Calculated properties

Compound  Symmetry  System  Method  Remark  Result
Sn4TeS7  P3m1, No. 156  -  PET-OMat-S+D3(BJ) (machine-learned potential)  -  formation energy -0.5 eV per atom
(11-20)-oriented HgZn3STe3 surface  P3m1, No. 156  slab thickness = 10.6 Å  r2SCAN+D3(BJ)+SOC  doubtful: it includes the strain energy of another functional's geometry  surface energy 0.2 J/m²
La3Mn2N5  Immm  -  DFT-HSE06  not the ground state; doubtful: it includes the strain energy of another functional's geometry  formation energy -0.9 eV per atom
CaAg2IrF8  P2/m, No. 10  -  DFT-HSE06  -  density of states within about 0.4 eV of the Fermi level 0.063 states/eV per atom; spin polarisation near the Fermi level -29.71 %; largest spin moment on one atom 0.623 μB
Ga5Al3N4P4  Pm, No. 6  V_P^0 center (site 3 of 4), 32-atom supercell, elemental reference states  DFT-PBEsol  -  formation energy 1.8 eV
(110)-oriented Au2Ag8Zn surface  C2/m, No. 12  slab thickness = 7.8 Å  GAM  doubtful: it includes the strain energy of another functional's geometry  surface energy 0.8 J/m²
Pt4Ni3Ga  I4/mmm, No. 139  -  DFT-PBEsol  -  net magnetic moment 0.3 μB per atom
LiAlCu6  P4/mmm, No. 123  -  DFT-r2SCAN  -  volume 12 Å³ per atom
Ir3Zn  P-6m2, No. 187  -  DFT-r2SCAN  -  lattice constant a 2.738 Å; lattice constant c 8.696 Å
(11-20)-oriented Sc2PBi surface  R3m, No. 160  slab thickness = 5.6 Å  MS0  -  density of states within about 0.2 eV of the Fermi level 0.723 states/eV per atom
Y3Pt2Ni  P4/mmm, No. 123  -  DFT-PBEsol  -  density of states within about 0.2 eV of the Fermi level 0.564 states/eV per atom
LaRu2Ga3  P6/mmm, No. 191  Ge_Ga center, 1-in-18 replacement  DFT-r2SCAN  -  density of states within about 0.4 eV of the Fermi level 0.751 states/eV per atom